Computed values

Ruddlesden-Popper-type Ba5Ti4O13, stress-free, space group Fmm2, the ideal Ruddlesden-Popper cell's axes a ≤ b
functional: DFT-LDA
remark: this method missed its lab check
lattice parameter a: 3.952 Å
b-axis length: 3.952 Å
unit-cell dimension c: 36.659 Å
V per formula unit: 286.28 Å^3

zinc-blende ZnS, vacancy-assisted diffusion of substitutional Li on Zn sites, path: the lowest for long-range travel, charge -3
functional: GGA-PBEsol
remark: the pair may not be bound; not checked against measurements
diffusion barrier: 1.16 eV
volume of migration, defined as +∂Em/∂p: -1.5 Å^3
dE_m/dε for in-plane biaxial strain, (001) plane (ε > 0 in tension, min. over orientations): -30 meV/%
maximum ∂Em/∂ε_biax over orientations, (001) plane, tensile strain positive: 77 meV/%
smallest signed change in migration barrier per unit tensile strain over all orientations, uniaxial stress along [110]: -16 meV/%
max. dE_m/dε over orientations (uniaxial stress ∥ [110], tensile ε > 0): 53 meV/%

H elimination from AlH(N(CH3)2)* on Al-terminated Ni2Al3(10-11), yielding Al(N(CH3)2)* + H*
functional: RPBE//rev-vdW-DF2
remark: an earlier saddle may be higher
activation energy (Ea) relative to the adsorbed reactant state: 0.57 eV

N_O near the a-Al2O3/a-InGa3Zn2O8 interface, distance to interface 1 = 1.1 Å, in a-InGa3Zn2O8, nearest neighbors 2 × Ga, 1 × In
functional: r2SCAN meta-GGA
remark: one site in one model; includes a wider rearrangement of the stack; not converged with the cell's size; an unsure charge correction; its depth differs with its charge; the same calculation in HSE06 missed its lab check
effective electron correlation energy, U_eff, of the defect in charge state +4: 0.34 eV
effective electron correlation energy, U_eff, of the defect in charge state +3: 0.29 eV